Simulation summary

Compound, Space group, Functional, Maximum long-time d-shell magnetic moment in the paramagnetic phase [Bohr magnetons], Largest instantaneous d-electron local moment [Bohr magnetons], Quasiparticle mass enhancement 1/Z
NiSi2P3, Cc, PBEsol+DMFT, 0.139, 0.987, 1.272